r2SCAN+rVV10 predicts that three-coordinated Si bonded to one Ge, one O and one Si near the interface of HfO2/SiO2 on Si0.75Ge0.25(001) biaxially strained to Si (0.6 Å into the Si0.75Ge0.25 from interface 1, the upper (001) face of Si0.75Ge0.25 against SiO2, total charge 0, reaction: among the atoms of Si-Cl + H2O, a step that breaks Si-Cl and O-H and forms Si-O, Hf-Cl and O-H) (remark: one path at one site in one model; not checked against measurements) has an energy of the initial state relative to the neutral passivated site alone and H2O in the gas of -0.13 eV and an energy of the final state relative to the neutral passivated site alone and H2O in the gas of -2.12 eV.